Computed values

When the fluorine-strontium pair (F_O–Sr_Hf) in HZO (HfZrO4) [Pc] (polar orthorhombic phase, Hf and Zr in alternate (001) planes, charge 0, spin 1/2, on the O site with 2 Hf and 1 Zr at a mean 2.11 Å, about C1 symmetry, nucleus: Zr with 7 O at 2.06 to 2.21 Å, 3.18 Å from the atom with the most spin) is calculated with HSE06 hybrid DFT (remark: this charge is never the stable one; the defect's images may have set the spin's place; the isotropic part is numerically unsure by about 3 MHz; the isotropic part lacks core polarization), the smallest-magnitude principal value of the ⁹¹Zr hyperfine tensor is 5.57 MHz, the ⁹¹Zr hyperfine interaction tensor eigenvalue of second-largest magnitude is 6.26 MHz and the zirconium-91 principal hyperfine coupling (largest in magnitude) is 6.98 MHz.
When Cl on O's site next to Si on Zr's site in monoclinic ZrO2 [P21/c] (charge 0, spin 1/2, on the O site with 3 Zr at a mean 2.09 Å, about C1 symmetry, nucleus: Zr with 6 O at 2.11 to 2.30 Å and 1 Cl at 2.54 Å, with the most spin) is calculated with HSE06 hybrid DFT (remark: hardly checked against measurements for such a metal; this charge is never the stable one; much of the isotropic part may be the PAW potential's error; the isotropic part is numerically unsure by about 3 MHz; the orbital term is left out, and may be large; the isotropic part lacks core polarization), the smallest-magnitude principal value of the ⁹¹Zr hyperfine tensor is 29.8 MHz, the ⁹¹Zr hyperfine interaction tensor eigenvalue of second-largest magnitude is 55.7 MHz and the zirconium-91 principal hyperfine coupling (largest in magnitude) is 69.8 MHz.
When the barium-zirconium pair (Ba_Hf–Zr_Hf) in baddeleyite-type hafnium oxide (charge -1, spin 1/2, about C1 symmetry, nucleus: Zr with 7 O at 1.93 to 2.28 Å, part of the defect, 4.68 Å from the atom with the most spin) is calculated with HSE06 hybrid DFT (remark: this charge is never the stable one; the isotropic part is numerically unsure by about 3 MHz; the isotropic part lacks core polarization), the smallest-magnitude principal value of the ⁹¹Zr hyperfine tensor is -0.02 MHz, the ⁹¹Zr hyperfine interaction tensor eigenvalue of second-largest magnitude is 0.20 MHz and the zirconium-91 principal hyperfine coupling (largest in magnitude) is 0.24 MHz.